Computed values

SiO2 on Si0.75Ge0.25(110) strained to Si, Si dangling bond (backed by three Si, a centre of the Pb family) near the interface, 0.7 Å into the Si0.75Ge0.25 from interface 2, total charge 0, reaction: Si-H → H in one of that atom's back bonds by RPBE (remark: one path at one site in one model; the same calculation in HSE06 missed its lab check) -> forward barrier 1.85 eV
Si(001)/SiO2 interface, Si dangling bond (backed by three Si, a centre of the Pb family) near the interface, 0.9 Å into the Si from interface 1, total charge 0, reaction: Si-Cl + H2O → Si-OH + HCl by r2SCAN+rVV10 (remark: one path at one site in one model; not checked against measurements) -> forward barrier 1.53 eV
O dangling bond (backed by one Al and one H) near the interface of amorphous Al2O3 on monolayer WSe2, 0.9 Å into the amorphous Al2O3 from interface 2, total charge 0, reaction: O-H + H′2 → O-H′ + HH′ by RPBE (remark: one path at one site in one model; an end point may not be fully relaxed; not checked against measurements) -> forward barrier 1.56 eV, reverse barrier 1.55 eV, reaction energy (final less initial state) 0.00 eV
O vacancy near the interface of SiO2 on a Si0.5Ge0.5(001) layer strained to the Si lattice, 0.9 Å into the Si0.5Ge0.5 from interface 1, total charge 0, reaction: Si-Si + HCl → Si-Cl + H-Si by RPBE (remark: one path at one site in one model; not checked against measurements) -> forward barrier 0.60 eV, reverse barrier 1.63 eV, reaction energy (final less initial state) -1.04 eV
near-interface Si dangling bond backed by three Si, HfSiO4 on Si(001), 0.6 Å into the Si from interface 1, the upper (001) face of Si against HfSiO4, total charge 0, reaction: Si-H + HCl → Si-Cl + H2 by RPBE (remark: one path at one site in one model; not checked against measurements) -> forward barrier 0.31 eV, reverse barrier 1.16 eV, reaction energy (final less initial state) -0.84 eV
normal Si-O bond close to the 4H-SiC(11-20)/SiO2 interface, 0.2 Å into the 4H-SiC from interface 1, total charge 0, reaction: Si-O + H2 → Si-H + H-O by r2SCAN+rVV10 (remark: one path at one site in one model; not checked against measurements) -> forward barrier 3.24 eV, reverse barrier 1.43 eV, reaction energy (final less initial state) 1.81 eV
O vacancy near the interface of SiO2 on relaxed Si0.25Ge0.75(001), 1.4 Å into the amorphous SiO2 from interface 1, total charge 0, reaction: Si-Si + H2 → Si-H + H-Si by r2SCAN+rVV10 (remark: one path at one site in one model; the reactants have a lower arrangement; not checked against measurements) -> forward barrier 2.54 eV
Ga dangling bond with two As and one O back-bond near the Al2O3/cation-terminated In0.5Ga0.5As(001) interface, 0.5 Å into the In0.5Ga0.5As from interface 1, the upper cation-terminated (001) face of In0.5Ga0.5As against Al2O3, total charge 0, reaction: Ga-H + HF → Ga-F + H2 by HSE06 (remark: one path at one site in one model; not checked against measurements) -> forward barrier 0.47 eV, reverse barrier 0.95 eV, reaction energy (final less initial state) -0.48 eV
a regular Hf-O bond near the interface of HfO2 on In-terminated InP(001), 3.0 Å into the amorphous HfO2 from interface 1, the upper cation-terminated (001) face of InP against HfO2, total charge 0, reaction: Hf-O + H2 → Hf-H + H-O by HISS (remark: one path at one site in one model; the bonds that change differ from those named; may include a change elsewhere in the stack; not checked against measurements) -> forward barrier 0.59 eV, reverse barrier 0.75 eV, reaction energy (final less initial state) -0.16 eV
O vacancy near the o-HfO2(100)/a-SiO2 interface, 5.8 Å into the orthorhombic HfO2 from interface 1, total charge +1, reaction: H in the O vacancy → the vacancy + H on a nearby anion by HSE06 (remark: one path at one site in one model; not checked against measurements) -> forward barrier 2.87 eV, reverse barrier 0.08 eV, reaction energy (final less initial state) 2.79 eV
V_O near the a-Al2O3/a-SiO2 interface, 6.1 Å into the amorphous SiO2 from interface 1, total charge 0, reaction: among the atoms of Si-Si + H2O, a step that breaks O-H and forms Si-H by r2SCAN+rVV10 (remark: one path at one site in one model; a more direct path may be much lower; may include a change elsewhere in the stack; the start is hardly a minimum; the top is that of the reactants' approach, before the bond breaks; the bond breaks after this top; not checked against measurements) -> forward barrier 0.02 eV
near-interface Si dangling bond backed by three Si, Al2O3 on Si(001), 0.5 Å into the Si from interface 2, the lower (001) face of Si against Al2O3, total charge 0, reaction: Si-H + H2O → Si-OH + H2 by RPBE (remark: one path at one site in one model; the reactants have a lower arrangement; not checked against measurements) -> forward barrier 1.49 eV, reaction energy (final less initial state) -0.51 eV
a Ge dangling bond (backed by three O) near the interface of nitrided GeO2 on Ge(001), 5.1 Å into the amorphous GeO2 from interface 1, total charge 0, reaction: Ge• + HCl → Ge-Cl + H by HISS (remark: one path at one site in one model; the released atom ends up bonded, not free; not checked against measurements) -> forward barrier 0.93 eV, reverse barrier 1.31 eV, reaction energy (final less initial state) -0.38 eV
near-interfacial oxygen vacancy in the HfO2/Si(001) system, 1.1 Å into the amorphous HfO2 from interface 1, the upper (001) face of Si against HfO2, total charge 0, reaction: the O vacancy + H2 → 2 H on its cations by r2SCAN (remark: one path at one site in one model; the bonds that change differ from those named; more than one step, with one saddle converged; the reactants have a lower arrangement; not checked against measurements) -> forward barrier 0.54 eV
Si dangling bond with one Ge, one O and one Si neighbour near the interface of HfO2/SiO2 on (001)-oriented Si0.5Ge0.5 strained to Si, 0.4 Å into the Si0.5Ge0.5 from interface 4, the lower (001) face of Si0.5Ge0.5 against SiO2, total charge -1, reaction: Si-H + H in a bond of the channel → bare Si + H2 by HSE06 (remark: one path at one site in one model; the bonds that change differ from those named; this method missed its lab check) -> forward barrier 1.50 eV, reverse barrier 0.62 eV, reaction energy (final less initial state) 0.88 eV
N dangling bond bonded to three Ga, close to the interface of SiO2 on polar GaN faces, 0.8 Å into the GaN from interface 2, the N face, (000-1), of GaN against SiO2, total charge 0, reaction: N-H + H′2 → N-H′ + HH′ by r2SCAN+rVV10 (remark: one path at one site in one model; not checked against measurements) -> forward barrier 2.10 eV, reverse barrier 2.10 eV, reaction energy (final less initial state) 0.00 eV